Simulation summary

ordered Sc0.8In0.2N (#87), +2% biaxial strain in the (001) plane / PET-OMat-S+D3(BJ) (machine-learned potential) / E_strained − E_unstrained: 11.04 meV/atom / half-trace of the in-plane stress tensor (compression negative): 7.249 GPa
Cu2FeSnS4 (CFTS) (#42), +1.5% uniaxial strain along [100], other dimensions held / MACE-MPA-0 (machine-learned potential) / E_strained − E_unstrained: 1.428 meV/atom / uniaxial normal stress (compression negative): 1.496 GPa
Fe2Ni3 (#166), +1.5% biaxial strain in the (0001) plane, other dimensions held / MACE-MPA-0 (machine-learned potential) / E_strained − E_unstrained: 6.499 meV/atom / half-trace of the in-plane stress tensor (compression negative): 5.837 GPa
MnFeNi6 (P4/mmm), +1% biaxial strain in the (100) plane / MACE-MPA-0 (machine-learned potential) / E_strained − E_unstrained: 1.872 meV/atom / half-trace of the in-plane stress tensor (compression negative): 2.589 GPa
Cs2AgBiBr6 (P4/mmm), +4.5% uniaxial strain along [100], other dimensions held / PET-OMAD-S (machine-learned potential) / E_strained − E_unstrained: 9.868 meV/atom / uniaxial normal stress (compression negative): 1.799 GPa
pyrochlore bismuth stannate, +2% uniaxial strain along [001], other dimensions held / MACE-MPA-0 (machine-learned potential) / E_strained − E_unstrained: 4.377 meV/atom / uniaxial normal stress (compression negative): 4.934 GPa
cubic gallium arsenide, -3% uniaxial strain along [111] / bond-order (force field) / E_strained − E_unstrained: 7.642 meV/atom / uniaxial normal stress (compression negative): -3.555 GPa
Zn2SSe (P3m1), +2% biaxial strain in the (0001) plane, other dimensions held / GGA-PBE / E_strained − E_unstrained: 6.940 meV/atom / half-trace of the in-plane stress tensor (compression negative): 2.786 GPa
wurtzite gallium nitride (#186), +1.5% biaxial strain in the (0001) plane / Tersoff (force field) / E_strained − E_unstrained: 6.603 meV/atom / half-trace of the in-plane stress tensor (compression negative): 6.091 GPa
Pd3AgCu2Sn2 (Pm), +0.8% biaxial strain in the (001) plane / MACE-MPA-0 (machine-learned potential) / E_strained − E_unstrained: 0.840 meV/atom / half-trace of the in-plane stress tensor (compression negative): 1.036 GPa
MoWO6 (P4mm), -2.4% biaxial strain in the (001) plane, other dimensions held / GGA-PBE (remark: doubtful) / E_strained − E_unstrained: 25.58 meV/atom
LiAg3 (#194), +1% biaxial strain in the (0001) plane / PET-OMat-S (machine-learned potential) / E_strained − E_unstrained: 1.146 meV/atom / half-trace of the in-plane stress tensor (compression negative): 1.014 GPa
La2YLuO6 (#156), -3% biaxial strain in the (0001) plane, other dimensions held / GGA-PBE / E_strained − E_unstrained: 31.00 meV/atom / half-trace of the in-plane stress tensor (compression negative): -11.87 GPa
MgSnSiO5 (#38), +2.4% uniaxial strain along [001], other dimensions held / rigid-ion Morse (force field) / E_strained − E_unstrained: 4.876 meV/atom / uniaxial normal stress (compression negative): 5.594 GPa
ordered Sn0.625Ge0.375O (#44), +2.25% biaxial strain in the (001) plane, other dimensions held / rVV10 / E_strained − E_unstrained: 9.347 meV/atom / half-trace of the in-plane stress tensor (compression negative): 3.614 GPa
Ti2Ru4PtAl3 (#160), +3% uniaxial strain along [0001], other dimensions held / r²SCAN (remark: doubtful) / E_strained − E_unstrained: 13.01 meV/atom